- AlB2-type zirconium boride(10-12) surface: r2SCAN meta-GGA surface energy 3.54 J m-2
- NiPt3W2 (Pmmn, orthorhombic): r2SCAN meta-GGA ΔHf -0.26 eV atom⁻¹
- Ce2O9Sr6 (Cmcm, orthorhombic): HSE06 hybrid DFT theoretical band gap 2.32 eV
- Cs2NiAs2 (Cmcm): r2SCAN meta-GGA cell volume per atom 32.4 Å^3/atom
- Mn2O3 (manganic oxide) (R-3, rhombohedral): r2SCAN+U ΔHf -1.99 eV atom⁻¹ [observed: Mn2O3 (bixbyite, Ia-3): formation enthalpy -959 kJ/mol (298 K)]
- InIrS3 (R3m, rhombohedral): optB86b-vdW ΔHf -0.43 eV atom⁻¹
- AsIn3PSb (Cm, monoclinic): r2SCAN+rVV10 B0 58 GPa
- CrNbMo2O10 (P4/n): r2SCAN+U O₂ evolution overvoltage 0.24 V, ΔG(OH* → O*) 1.30 eV, OH* binding free energy ΔG_OH 1.46 eV
- half-Heusler GePtTi (F-43m, cubic): HSE06 hybrid DFT theoretical band gap 1.63 eV
- Ag3VO4 (silver orthovanadate) (C2/c, monoclinic): r2SCAN meta-GGA calculated density 6.30 g/cm³, E_hull (compound itself excluded from the hull) -49 meV per atom, energy of cohesion 4.34 eV atom⁻¹
- Ag2AuIn3O6 (C2/m, monoclinic): HSE06 hybrid DFT theoretical band gap 1.36 eV
- BeO3Si (Ibam, orthorhombic): HSE06 hybrid DFT theoretical smallest direct band-gap energy Eg,dir 7.70 eV, calculated density 2.66 g/cm³, E_hull (compound itself excluded from the hull) 24 meV per atom
- F7GaPb (P21, monoclinic): HSE06 hybrid DFT theoretical smallest direct band-gap energy Eg,dir 3.29 eV
- BCr3Si5 (Pmmm, orthorhombic): r2SCAN meta-GGA ΔHf -0.26 eV atom⁻¹
- BNTi3(100) surface (C2/m, monoclinic): r2SCAN meta-GGA WF 3.68 eV
- Ga2N4SnZn (Cmc21, orthorhombic): r2SCAN meta-GGA calculated density 6.37 g/cm³, E_hull (compound itself excluded from the hull) 11 meV per atom, energy of cohesion 4.06 eV atom⁻¹
- As4In3MgPSi (C222, orthorhombic): r2SCAN meta-GGA ΔHf -0.39 eV atom⁻¹
- HfB2O5 (P21/c), (010) surface: DFT (PBEsol) surface energy 1.24 J m-2
- Y6Pt7Cu (R-3): r2SCAN meta-GGA cell volume per atom 20.4 Å^3/atom
- Li4MgN6Zr3 (P3m1, trigonal): HSE06 hybrid DFT theoretical band gap 0.35 eV
- AlAs3Ba3 (Cmce, orthorhombic): r2SCAN+rVV10 total magnetic moment per atom 0.00 μ_B/atom
- BiFeO4 (P2/c, monoclinic), element: O: r2SCAN+U O vacancy formation energy E_vac at the surface 0.42 eV
- Ti10Si5Te2 (Ccce): r2SCAN meta-GGA maximum local moment m_max 0.28 μ_B, saturation magnetisation μ_0M_s 0.00 T, modulus of the electron spin polarization P(EF) 0.00 %, ferromagnetic stabilization energy relative to the lowest competing magnetic order -4 meV per magnetic atom
- In25Se24 (P-31m, trigonal): r2SCAN+rVV10 cell volume per atom 31.2 Å^3/atom